HSE06 predicts that the (101) face of Zn4PtHf5 (P4/mmm) (slab thickness = 9.7 Å) has a work function Φ of 4.1 eV. r2SCAN gives the (11-20) face of GaZn2Au2Sc (P-3m1) (slab thickness = 8.9 Å) a work function Φ of 4.3 eV.